Computed values

r2SCAN+D3(BJ) run on C3BrN (space group P2_1/m) finished: electron effective mass = 0.99 m_e
rVV10 run on C16H10HgN4S4 (space group C2), biaxially strained by -2.4% in the (001) plane, cell otherwise fixed (remark: doubtful) finished: electron effective mass = 0.53 m_e
rVV10 run on C11H15AuCl2N2O2 (space group P1) (remark: doubtful: the cell isn't fully relaxed) finished: electron effective mass = 4.42 m_e
HSE06+D3 run on carbon dioxide (space group Pnma) finished: electron effective mass = 0.73 m_e